Cs2AuBr5 [No. 107] by r2SCAN+rVV10 => mean Cs Bader volume 38.0 Å³, mean Au Bader volume 22.3 Å³, mean Br Bader volume 36.3 Å³
AuBrF6 [No. 4] by r2SCAN+rVV10 => mean Au Bader volume 16.9 Å³, mean Br Bader volume 17.0 Å³, mean F Bader volume 14.3 Å³
MgRh2Ga [No. 225] by r2SCAN meta-GGA => mean Mg Bader volume 4.8 Å³, mean Rh Bader volume 19.3 Å³, mean Ga Bader volume 12.1 Å³
calcium scandium germanate garnet by r2SCAN meta-GGA => mean Ca Bader volume 11.5 Å³, mean Sc Bader volume 8.2 Å³, mean Ge Bader volume 7.9 Å³, mean O Bader volume 14.2 Å³
Tl3BiPu2S6 [No. 12] by r2SCAN+rVV10 => mean Tl Bader volume 30.1 Å³, mean Bi Bader volume 22.0 Å³, mean Pu Bader volume 20.6 Å³, mean S Bader volume 28.3 Å³
GdBiO3 [No. 8] by r2SCAN meta-GGA => mean Gd Bader volume 15.4 Å³, mean Bi Bader volume 23.5 Å³, mean O Bader volume 15.8 Å³
FeCo4Pt5 [No. 47] by r2SCAN meta-GGA => mean Fe Bader volume 9.8 Å³, mean Co Bader volume 10.1 Å³, mean Pt Bader volume 16.9 Å³
Zr3Fe2Pd2As4 [No. 6] by r2SCAN meta-GGA => mean Zr Bader volume 14.0 Å³, mean Fe Bader volume 12.9 Å³, mean Pd Bader volume 18.8 Å³, mean As Bader volume 22.1 Å³